First-principles data

Crystal; Symmetry; System; Theory; Remark; Result
In₃GaAlAs₅; Cm; point defect In_As[0] (next to 3 Al and 1 In), 30-atom cell; LAK; doubtful; "total spin magnetic moment of the cell 0.444 Bohr magnetons; largest single-site spin moment (m_max) 0.156 Bohr magnetons"
BeZnO₂; I-42d; point defect Au_Zn, 1 in 10; PBE+D3(BJ); -; "total spin magnetic moment of the cell 1 Bohr magnetons; largest single-site spin moment (m_max) 0.395 Bohr magnetons"
InAlPAs; P3m1; point defect V_P[0], 36-atom cell; DFT-PBE; doubtful; "total spin magnetic moment of the cell 0.250 Bohr magnetons; largest single-site spin moment (m_max) 0.056 Bohr magnetons"
CrFeO₃; R-3; point defect Cd_Fe, 1 in 8; DFT-r2SCAN; -; "total spin magnetic moment of the cell 12 Bohr magnetons; largest single-site spin moment (m_max) 3.778 Bohr magnetons"
Ti2Fe4InAs; R-3m; Pb substituting for In, 1 in 4; DFT-PBE; -; "total spin magnetic moment of the cell 1.012 Bohr magnetons; largest single-site spin moment (m_max) 0.153 Bohr magnetons"
LaYNb2O8; C2; neutral Nb vacancy (site 2 of 2), 24-atom cell; DFT-PBEsol; -; "total spin magnetic moment of the cell 5 Bohr magnetons; largest single-site spin moment (m_max) 0.846 Bohr magnetons"
SrCu₂O₂; Fddd; point defect Lu_Sr, 1 in 6; DFT-PBE; doubtful; "total spin magnetic moment of the cell 0.231 Bohr magnetons; largest single-site spin moment (m_max) 0.008 Bohr magnetons"
ordered Ge₁.₅Si₁.₅N₄; Imm2; point defect Ga_Ge (6-fold site), 1 in 6; AM05; doubtful; "total spin magnetic moment of the cell 0.001 Bohr magnetons; largest single-site spin moment (m_max) 0.000 Bohr magnetons"
rocksalt lead(II) selenide; Fm-3m; point defect V_Pb[0], 32-atom cell; DFT-PBE; doubtful; "total spin magnetic moment of the cell 0.327 Bohr magnetons; largest single-site spin moment (m_max) 0.020 Bohr magnetons"
La₃YO₆; P3m1; point defect V_La[0] (site 1 of 3), 40-atom cell; vdW-DF2; doubtful: the moment doesn't fit the electron count, so bands are partly filled on this k-mesh; "total spin magnetic moment of the cell 1.607 Bohr magnetons; largest single-site spin moment (m_max) 0.200 Bohr magnetons"
ZrPtGe; F-43m; Ag substituting for Pt, 1 in 8; DFT-HSE06; doubtful; "total spin magnetic moment of the cell 0.247 Bohr magnetons; largest single-site spin moment (m_max) 0.010 Bohr magnetons"
Li2TaNbO6; R3; neutral Ta vacancy, 40-atom cell; RPBE; -; "total spin magnetic moment of the cell 4.998 Bohr magnetons; largest single-site spin moment (m_max) 0.608 Bohr magnetons"
skippenite (Bi₂Se₂Te); R-3m; point defect Bi_Se[0], 35-atom cell; DFT-HSE06; doubtful; total spin magnetic moment of the cell 1 Bohr magnetons
Li₂NbBiO₆; R-3; point defect P_O, 16.7% P; DFT-PBEsol; -; "total spin magnetic moment of the cell 1 Bohr magnetons; largest single-site spin moment (m_max) 0.273 Bohr magnetons"
ordered Mg₀.₂Zn₀.₈O; I4/mmm; point defect Cu_Zn (site 2 of 2), 1 in 20; DFT-PBEsol; -; "total spin magnetic moment of the cell 1 Bohr magnetons; largest single-site spin moment (m_max) 0.575 Bohr magnetons"
cubic diamond (carbon); -; point defect B_C, 1 in 54; DFT-PBE; doubtful; "total spin magnetic moment of the cell 0.275 Bohr magnetons; largest single-site spin moment (m_max) 0.007 Bohr magnetons"
CdNiS₂; P3m1; point defect Ga_Cd, 11.1% Ga; DFT-PBE; -; "total spin magnetic moment of the cell 11.08 Bohr magnetons; largest single-site spin moment (m_max) 0.868 Bohr magnetons"
LuYTa2O8; C2; N substituting for O (site 1 of 4), 12.5% N; DFT-PBEsol; -; "total spin magnetic moment of the cell 1 Bohr magnetons; largest single-site spin moment (m_max) 0.499 Bohr magnetons"
H₄PF; P6₃mc; point defect V_F[0], 36-atom cell; DFT-PBEsol; -; "total spin magnetic moment of the cell 1 Bohr magnetons; largest single-site spin moment (m_max) 0.350 Bohr magnetons"
MgMnO₂; C2/m; point defect Cr_Mn, 1 in 8; LDA+U; -; "total spin magnetic moment of the cell 1 Bohr magnetons; largest single-site spin moment (m_max) 4.595 Bohr magnetons"
ScInAl₂N₄; P3m1; point defect V_Al[0] (site 2 of 2), 32-atom cell; DFT-r2SCAN; -; "total spin magnetic moment of the cell 3 Bohr magnetons; largest single-site spin moment (m_max) 0.561 Bohr magnetons"
AlTaO4; P2/c; neutral Ta vacancy, 24-atom cell; DFT-PBEsol; -; "total spin magnetic moment of the cell 5 Bohr magnetons; largest single-site spin moment (m_max) 0.731 Bohr magnetons"
WSSe; P3m1; point defect V_W[0] (site 1 of 4), 36-atom cell; DFT (LDA); doubtful; "total spin magnetic moment of the cell 0.270 Bohr magnetons; largest single-site spin moment (m_max) 0.058 Bohr magnetons"
In3GaN4; P3m1; neutral In vacancy (site 1 of 3), 32-atom cell; LAK; -; "total spin magnetic moment of the cell 3 Bohr magnetons; largest single-site spin moment (m_max) 0.564 Bohr magnetons"
germanium; P-3m1; point defect V_Ge[0], 36-atom cell; DFT-PBEsol; -; "total spin magnetic moment of the cell 0.000 Bohr magnetons; largest single-site spin moment (m_max) 0.000 Bohr magnetons"
Sc₂InGaN₄; Cmmm; point defect V_Ga[0], 32-atom cell; mBJ; doubtful; total spin magnetic moment of the cell 3 Bohr magnetons
2H-MoTe2; P63/mmc; neutral Mo-on-Te antisite, under +1% of biaxial strain in the (0001) plane, 24-atom cell; rev-vdW-DF2; doubtful; "total spin magnetic moment of the cell 0.201 Bohr magnetons; largest single-site spin moment (m_max) 0.079 Bohr magnetons"
W₃MoSe₄Te₄; Cm; point defect Seᵢ[0], 24-atom cell; DFT-r2SCAN; doubtful: the moment doesn't fit the electron count, so bands are partly filled on this k-mesh; "total spin magnetic moment of the cell 1.874 Bohr magnetons; largest single-site spin moment (m_max) 0.575 Bohr magnetons"
ZrSn₃Se₈; P-3m1; point defect I_Se (next to 3 Sn), 6.25% I; HSE03; doubtful; "total spin magnetic moment of the cell 0.000 Bohr magnetons; largest single-site spin moment (m_max) 0.000 Bohr magnetons"
α-cristobalite silicon dioxide; P4₁2₁2; point defect Bi_Si, 1 in 8; DFT-PBE; -; "total spin magnetic moment of the cell 1 Bohr magnetons; largest single-site spin moment (m_max) 0.285 Bohr magnetons"
ZrTiSi₂O₈; Pm; point defect N_O (site 5 of 6), 6.25% N; DFT-PBEsol; -; "total spin magnetic moment of the cell 1 Bohr magnetons; largest single-site spin moment (m_max) 0.527 Bohr magnetons"
tetragonal rutile stannic oxide; -; point defect V_Sn[0], 24-atom cell; DFT-PBEsol; -; "total spin magnetic moment of the cell 3.99 Bohr magnetons; largest single-site spin moment (m_max) 0.563 Bohr magnetons"